First-principles data

compound; space group; case; functional; density-of-states mass of the electrons in HSE06 [mₑ]
BeO9Si4; P-1, no. 2; carriers: electrons; HSE06 with spin-orbit coupling where it matters, at 300 K; 0.54
Ga2O8SbTa; P2/c, no. 13; -; HSE06 with spin-orbit coupling where it matters, at 300 K; 4.16